With DFT-r2SCAN, we obtain for one impact of a neutral 15 eV Ar atom on bare Si0.5Ge0.5(100), with buckled dimers (p(2×2)) (incident along the normal, on a line that passes 0.80 Å from Ge at the top and 1.81 Å from Ge 1.5 Å below the top, slab at 0 K, at the moment of the greatest force on the projectile) (remark: not checked against measurements; one trajectory, not a mean) a system potential energy measured from that of the unperturbed target and the free projectile of 7.33 eV.

Calculations on B on S's site in Ge4SeS3 in P-1 (an ordered alloy, on the 2i site with 3 Ge neighbours at a mean 2.43 Å) with DD-RSH-CAM (remark: this charge state isn't settled) yield a nearest-neighbour distance d_NN of B (neighbour: S), charge +5 of 1.89 Å, a displacement of B from the lattice site in charge state +5 of 3.28 Å, a nearest-neighbour distance d_NN of B (neighbour: S), charge +3 of 1.79 Å, a displacement of B from the lattice site in charge state +3 of 2.53 Å, a nearest-neighbour distance d_NN of B (neighbour: S), charge +1 of 1.93 Å and a displacement of B from the lattice site in charge state +1 of 1.14 Å.

Calculations on an O atom (bonded to 3 In; 3.59 Å from the defect) at two interstitial H from a split H2 (charge 0; as one H on metal and a hydroxyl; the metals nearest to either H are In at 1.7 Å, Zn at 2.5 Å, Ga at 2.6 Å, In at 2.6 Å and Ga at 3.0 Å) in amorphous In-Ga-Zn oxide (In:Ga:Zn = 2:1:1) with DFT-r2SCAN (remark: not checked against measurements; a learned potential made the glass; the structure isn't a minimum in HSE06; with the core hole its sign may differ) yield an initial-state O 1s binding energy relative to the average for oxygen in the defect-free film of -0.63 eV and an initial-state ΔBE(O 1s) vs. the same atom without the defect of 0.04 eV.

With r²SCAN ΔSCF on r²SCAN+rVV10 geometries, we obtain for a C atom (in C6H16HfN2O; bonded to 2 H, N and C; one of 2 alike) of the adsorbed product of the step O-Hf(NEtMe)3* + O → O-HfO(NEtMe)2* + NEtMe (earlier: Hf(NEtMe)4 binds at O-H and loses NEtMe as HNEtMe) on (101) face of alpha-cristobalite SiO2 carrying 4.9 hydroxyls per square nanometre as single silanols (adsorbed at an areal density of 0.61/nm²) (remark: its lab check passed, but had no case like this; the product may have lower forms) a C 1s BE (vs. E_vac of the adsorbate-free surface, one-point calibration to experiment) of 291.41 eV.

Calculations on S on Si's site next to interstitial F in diamond cubic Si in Fd-3m (charge 0, spin 1/2, about Cs symmetry, nucleus: S with 3 Si at 2.31 Å and 1 F at 2.47 Å, part of the defect, 2.31 Å from the atom with the most spin) with DD-PBE0 on HSE06 geometries (remark: probably depends on the cell's size; sensitive to the k-mesh; the isotropic part lacks core polarization) yield an isotropic ³³S hyperfine constant of 94.6 MHz and a ³³S axial hyperfine coupling constant b (where A∥ = a + 2b) of 3.22 MHz.

Calculations on P_i in tantalum (Ta) in Im-3m (PH3/H2 atmosphere at 1 bar per gas, in the absence of compound formation) with RPBE on rescaled r²SCAN geometries (remark: not checked against measurements) yield a log₁₀ c_eq (dissolved P atoms per host atom, T = 100 °C) of -4.5 and a log₁₀ c_eq (dissolved P atoms per host atom, T = 400 °C) of -2.1.

With HSE06 + a hydrogenic model with r²SCAN's band mass, we obtain for Zn_Ga in ordered Ga0.25Al0.75P in P-43m (alloy with ordered site occupancies) (remark: not converged with the cell's size; not checked against measurements) an E(-/0) - E_VBM of 0.12 eV and an E_CBM - E(-/0) of 2.19 eV.

With DFT-PBEsol, we obtain for an anatase TiO2/SiO2 (100) superlattice (3 and 1 cation planes in turn, stress-free, space group Pmma, the ideal anatase cell's axes) (remark: the same calculation in r2SCAN+rVV10 missed its lab check) an a-axis soft-mode frequency of 239 cm⁻¹, a soft phonon frequency for polarization along b of 253 cm⁻¹, a soft phonon frequency for polarization along c of 189 cm⁻¹, a fraction of the a-axis ionic permittivity due to the soft mode of 0.28, a fraction of the b-axis ionic permittivity due to the soft mode of 0.58 and a ratio of the soft-mode dielectric strength to the ionic permittivity along c of 0.11.

Calculations on an In atom (bonded to 5 O at 2.03 to 2.34 Å) in amorphous In2O3 (defect-free, quenched sample 5) with DFT-r2SCAN (remark: such values missed their lab check, which had only other elements; a learned potential made the glass) yield a C_Q (e²qQ/h) of ¹¹⁵In of -259 MHz and a η (EFG) of 0.69.

Calculations on P_Zn in zinc-blende ZnS in F-43m with r²SCAN with HSE06 band edges yield a ZPL for capture of a valence-band hole (initial charge state 0) of 1.81 eV, a Franck-Condon shift d_FC for capture of a hole by a center of charge 0 of 0.90 eV, a mean phonon energy E_ph for capture of a hole by the 0 charge state of 17 meV, a HR factor S, lower limit (h⁺ capture, charge state 0) of 53.6, a classical barrier height E_b for nonradiative h⁺ capture at q = 0 of 0.23 eV and a PL FWHM (300 K, hole capture, initial charge 0) of 0.52 eV.

Calculations on Zn impurity in ditungsten carbide (W2C) in P-31m (chemical-potential range limited by precipitation of the pure elements or by vacancies forming spontaneously, without other compounds as competing phases) with RPBE on r²SCAN geometries (remark: not checked against measurements) yield a W-rich equilibrium activation enthalpy of interstitial diffusion, with its most stable site as the zero of energy of 4.63 eV and a C-rich equilibrium activation enthalpy of interstitial diffusion, with its most stable site as the zero of energy of 4.68 eV.

With r²SCAN+rVV10 on rescaled r²SCAN geometries, we obtain for P_i in platinum (Pt) in Fm-3m (preferred site, P with 6 Pt nearest neighbors, PH3 as P source and H2 as by-product) (remark: not checked against measurements; run without spin, though r2SCAN would give the crystal moments) an energy of solution ΔE_sol (ZPE not included) of 0.48 eV and a solution energy including r2SCAN zero-point energy of 0.32 eV.

With rev-vdW-DF2//r²SCAN+rVV10, we obtain for the reaction Mn(SCH3)* + Cl* → Mn vacancy + MnCl(SCH3)(g) at a top Mn atom (originally bonded to 5 Cl) on (10-14) surface of MnCl2 (cell area 1.58 nm²) (remark: not checked against measurements) a desorption energy of the etching product of 2.68 eV.

With DFT-r2SCAN, we obtain for the (C_O–C_O) defect complex in monoclinic gallium oxide (charge +1, at a 3-fold site of O, Ci symmetry, local vibrational mode: the only one, mainly a stretch of C-C) (remark: its lab check passed, but had no case like this) a change in harmonic wavenumber when both of the defect's carbon-12 atoms are replaced by carbon-13 of -64.6 cm⁻¹.

Calculations on P63mc GaN containing 1.2×10²¹ cm⁻³ of Cl_N substitutional defects (2.78% of N sites) (neutral dopants in a periodic supercell, undoped r2SCAN lattice parameters, without SOC) with DFT-r2SCAN (remark: not checked against measurements) yield a number of free electrons donated by each dopant atom of 2.

Calculations on Mg on Al's site next to Mg on Al's site in α-Al2O3 in R-3c (charge 0, spin 1, about Ci symmetry, nucleus: O with 3 Al at 1.85 to 1.93 Å and 1 Mg at 2.04 Å, 2.55 Å from the atom with the most spin, mean of 2 alike) with DFT-HSE06 yield an atomic p spin population ρ_p (PAW sphere) of 0.041 electrons.

Calculations on substitutional As on the Si site at the C core of the basal 90° Shockley partial dislocation in silicon carbide (SiC) in P6_3mc (4H polytype, Burgers vector 1/3⟨1-100⟩, line along ⟨11-20⟩, glide plane (0001), core structure: glide set, with the single-period reconstruction, one defect per 12.3 Å of line) with DFT-r2SCAN (remark: this method missed its lab check in Si; the clean core has a lower form, which was corrected for) yield an E_b to the dislocation (E_b > 0 attractive), E_F − E_VBM = 0.51 eV of 0.26 eV and an E_b to the dislocation (E_b > 0 attractive), E_F − E_VBM = 2.07 eV of 0.73 eV.

With r²SCAN molecular dynamics, we obtain for the recoil ejection of HfBr2 from the surface of monoclinic-phase HfO2 (-111), bare prior to replacing O with 2 Br (0.8 per square nanometre) (outward kick normal to the surface on all of HfBr2 including shared ligands, 5 Hf-O and 3 Br-Hf bonds to the surface, Hf 1.98 Å below the highest atom, A = 1.31 nm², T = 0 K) (remark: not checked against measurements) a kinetic energy left in the outward centre-of-mass motion of HfBr2O once free of the surface, estimated for a recoil of 18.18 eV of 0.58 eV, a kinetic energy left in the outward centre-of-mass motion of HfBr2O once free of the surface, estimated for a recoil of 19.62 eV of 1.81 eV and a kinetic energy left in the outward centre-of-mass motion of HfBr2O once free of the surface, estimated for a recoil of 27.57 eV of 8.50 eV.

With r²SCAN-D4//ωB97X-D3(BJ), we obtain for the gas-phase oxidative addition Ir(EtCp)(CO) + H2O → IrH(EtCp)(OH)(CO) (remark: the same calculation in ωB97M-V missed its lab check on activation energies; strong spin-orbit coupling is left out) an activation enthalpy at 298 K relative to the separated reactants on the singlet surface of -41.6 kJ mol⁻¹.

With RPBE//r²SCAN+rVV10, we obtain for the etch step (*N)2(*NH)Si(OH) + HCl(g) → (*N)2(*NH)SiCl + H2O(g) (HCl replacing OH) on (0001) surface of β-Si3N4 terminated by NH2 (6.0 nm⁻²) and NH (6.0 nm⁻²) (in-plane cell area of 1.50 nm²) (remark: r2SCAN+rVV10 missed its lab check on barriers; a higher saddle may lie on the way; a proton is already shared or passed in the adsorbed state) an activation energy E_a with respect to the adsorbed reactant state of 2.32 eV.

Calculations on the (Mg_B–H_i) defect complex in h-boron nitride in P6_3/mmc (at the measured lattice, charge +1, spin 1/2, about C1 symmetry, nucleus: N with 3 B at 1.44 to 1.46 Å, 2.42 Å from the atom with the most spin) with r²SCAN on HSE06 geometries yield a ¹⁴N nuclear quadrupole coupling constant of 0.22 MHz and a Voronoi atomic spin population ρ of 0.047 electrons.

With rev-vdW-DF2, we obtain for the reaction Ir(EtCp)(chd)* → Ir(EtCp)* + chd* on Ir(111) precovered with 5.0 O per nm² (1.61 nm² cell, chd: 1,3-cyclohexadiene) (remark: this method missed its lab check on clean surfaces' barriers; the path may rise further; any barrier to entering the layer is left out; only an estimate, as no saddle converged) an E_TS relative to the gas-phase reactant of -1.24 eV.

With r²SCAN with HSE06 band edges, we obtain for Ti_i in rhombohedral perovskite lanthanum aluminate (growth conditions chosen to minimise the dopant's formation energy, Ti chemical potential -0.29 eV referenced to the element) (remark: a lower state may be missing; the defect may not keep this charge in a larger cell; not checked against measurements) a formation energy (charge -2, Fermi level at VBM) of 19.22 eV.

With rev-vdW-DF2, we obtain for an ordered monolayer of the thiol C18H38S (R-SH → RS* + ½ H2, R = octadecyl) on bare θ-TaN(0001), ending in Ta (grafting density 4.48 molecules/nm², 1 per simulation cell) (remark: this kind of calculation missed its lab check; such tilts were far too large) a chain tilt angle from the surface normal of 41 degrees.